## orthorhombic Mg1 O4 Sn1 Zn1 (Imma)
PBEsol results
calculated bandgap energy: 0.9 eV

## monoclinic Co3 Cu2 (C2/m), (001)-oriented surface, 7.9 Å thick film
PBE results
calculated bandgap energy: 0.0 eV

## cubic Bi3 Co4 Sb1 Zr4 (P4̄3m)
PBE results
calculated bandgap energy: 1.0 eV

## orthorhombic Ge1 O4 Ti1 (Cmmm), (010)-oriented surface, 6.5 Å thick film
BLYP results
calculated bandgap energy: 1.8 eV

## orthorhombic C1 Si1 (Ama2)
PBEsol results
calculated bandgap energy: 0.0 eV
experiment: C1 Si1 (phase not stated): band gap 3.2 eV

## monoclinic Al1 In1 O3 (Cc), (010)-oriented surface, 12.3 Å thick film
PBEsol results
calculated bandgap energy: 2.0 eV

## anti-rutile Ti₂N, (001)-oriented surface, 4.5 Å thick film
r2SCAN results
calculated bandgap energy: 0.0 eV

## tetragonal Ir1 Pt4 (I4/m), (001)-oriented surface, 5.9 Å thick film
LDA results
calculated bandgap energy: 0.0 eV

## monoclinic Br2 Mo1 O2 (Cc), free-standing 2D crystal, 2 monolayers
LDA results
calculated bandgap energy: 0.9 eV

## orthorhombic Ge1 O4 Si1 (Cmmm), (010)-oriented surface, 9.2 Å thick film
PBE results
calculated bandgap energy: 1.7 eV

## trigonal Te (P3₁21), (0001)-oriented surface, 6.0 Å thick film
HSE03 results
calculated bandgap energy: 0.8 eV
experiment: bulk Te (P3121): band gap 0.33 eV (0 K, direct)

## triclinic As1 O8 Sb1 Ta2 (P1)
HSE06@PBE results
calculated bandgap energy: 3.8 eV